formula, system, method, remark, mean bond distance of the stretching bonds [Å]
low-cristobalite SiO2(101) (single-silanol coverage: 4.9 nm⁻²), "band of the Si-O stretch of OH bonded to Hf and Si (mixed with the torsion of OH bonded to Si; 2 modes per cell) at the reacting site before the step Hf-O-H* + Hf(NMe2)4 → Hf-O-Hf(NMe2)3* + HNMe2 (earlier: HfCl4 binds at O-H and loses Cl as HCl, then H2O replaces the grafted group's Cl with OH, releasing HCl (three times)), 1.6 nm² cell", PBEsol, -, 1.679
clean Ru(0001), "band of the C-H stretch of CH bonded to two C and Ru (4 modes per cell) at the reacting site after the step C5H5* → C5H4* + H* (earlier: Cp is adsorbed alone), 1.0 nm² cell", PBEsol, the product may have lower forms, 1.095
"Si(100)-(2×1), with one OH and one H on each dimer, and every OH on the same side of the row", "band of the antisymmetric Hf-O stretch of O bonded to Hf and Si (mixed with the Si-O stretch of O bonded to Hf and Si; one mode per cell) at the reacting site after the step O-H* + O-HfCl3* → (O)2HfCl2* + HCl (earlier: HfCl4 binds at O-H and loses Cl as HCl), 1.2 nm² cell", rev-vdW-DF2, the product may have lower forms, 1.933
bare Mo(110), "band of the antisymmetric C-H stretch of CH3 bonded to N (2 modes per cell) at the reacting site after the step NMe2* → MeN=CH2* + H* (earlier: NMe2 is adsorbed alone), 1.1 nm² cell", rev-vdW-DF2, the product may have lower forms, 1.104
β-Si3N4(0001) with 6.0 NH2 and 6.0 NH per nm², "band of the antisymmetric N-H stretch of weakly hydrogen-bonded NH2 bonded to Si (one mode per cell) at the reacting site after the step N-H* + RuCp2 → N-Ru(C5H5)* + CpH, 1.5 nm² cell", HSE06-D3(BJ), the product may have lower forms, 1.007
amorphous InGaZnO4 with 6.9 OH per nm², "band of the Hf-Cl stretch of Cl bonded to Hf (the lower in wavenumber of 2 such; one mode per cell) at the reacting site before the step O-H* + O-HfCl3* → (O)2HfCl2* + HCl (earlier: HfCl4 binds at O-H and loses Cl as HCl), 1.2 nm² cell", PBEsol, "one small patch, and a learned potential made the glass", 2.425
"hydroxylated monoclinic HfO2(-111), with 2.3 terminal OH and 2.3 bridging OH per nm²", "band of the antisymmetric S-O stretch of O bonded to Hf and S (one mode per cell) at the reacting site after the step OH* + MeSO3H → O3SMe* + H2O, 1.3 nm² cell", rev-vdW-DF2, the product may have lower forms, 1.495